Calculated properties

Crystal; Symmetry; Case; Theory; Remark; Principal ⁹¹Zr hyperfine value (smallest in size) [MHz]; Principal ⁹¹Zr hyperfine value (middle in size) [MHz]; Principal ⁹¹Zr hyperfine value (largest in size) [MHz]
HfZrO4; Pc; F on O's site next to Sr on Hf's site, polar orthorhombic phase, Hf and Zr in alternate (001) planes, charge 0, spin 1/2, on the O site with 2 Hf and 1 Zr at a mean 2.11 Å, about C1 symmetry, nucleus: Zr with 7 O at 2.06 to 2.21 Å, 3.18 Å from the atom with the most spin; HSE06; "this charge is never the stable one; the defect's images may have set the spin's place; the isotropic part is numerically unsure by about 3 MHz; the isotropic part lacks core polarization"; 5.57; 6.26; 6.98
monoclinic ZrO₂; P2₁/c; vacancy on the O sublattice complexed with Ga at the Zr position (VO–GaZr), charge +2, spin 1/2, on the O site with 3 Zr at a mean 2.09 Å, about C1 symmetry, nucleus: Zr with 7 O at 2.03 to 2.68 Å, 2.68 Å from the atom with the most spin; HSE06; "the isotropic part is numerically unsure by about 3 MHz; the isotropic part lacks core polarization"; 2.58; 2.68; 3.21
AlN; -; Zr at the Al position complexed with Zr at the Al position (ZrAl–ZrAl), charge -1, spin 1/2, about Cs symmetry, nucleus: Zr with 5 N at 2.11 to 2.62 Å, part of the defect and with the most spin; HSE06; "hardly checked against measurements for such a metal; much of the isotropic part may be the PAW potential's error; the isotropic part is numerically unsure by about 3 MHz; the orbital term is left out, and may be large; the isotropic part lacks core polarization"; 6.03; 7.60; 33.6